Er(ClO$_{4}$)$_{3}$·H$_{2}$O (No. 2) was studied in r²SCAN, where its mean Bader charge (Er) equals 2.39 e, its mean Bader charge (H) equals 0.65 e, its mean Bader charge (Cl) equals 3.46 e and its mean Bader charge (O) equals -1.08 e. Within r²SCAN, Rh$_{3}$S$_{8}$ (No. 14) is found to have a mean Bader charge (Rh) of 0.54 e and a mean Bader charge (S) of -0.20 e. Ti$_{3}$MoIn$_{2}$ (No. 65) was studied in r²SCAN, where its mean Bader charge (Ti) equals 1.04 e, its mean Bader charge (Mo) equals -1.29 e and its mean Bader charge (In) equals -0.91 e. Within r²SCAN, LiAg$_{2}$CuCl$_{4}$ (No. 31) is found to have a mean Bader charge (Li) of 0.90 e, a mean Bader charge (Ag) of 0.58 e, a mean Bader charge (Cu) of 0.65 e and a mean Bader charge (Cl) of -0.68 e.